Calculated properties

r2SCAN+rVV10 gives AgCuSb₂Se₄ in C2, No. 5 an interband ε2 (0.5 eV) of 0.92, an interband ε2 (0.75 eV) of 2.3, an interband ε2 (1 eV) of 4.6, an interband ε2 (1.25 eV) of 5.6, an interband ε2 (1.5 eV) of 11 and an interband ε2 (2 eV) of 17.